First-principles data

Formula  Space group  System  Theory  Result
ordered GaTe0.5Se0.5  -  point defect V_Se× in a sheet, 36-site supercell, all Δμ = 0 relative to the elemental phases  PET-OMat-S (machine-learned potential)  formation energy 2.89 eV
InAl2AsSb2  P3m1  (11-20) surface, 6.6 Å film  WC  ionisation energy 4.99 eV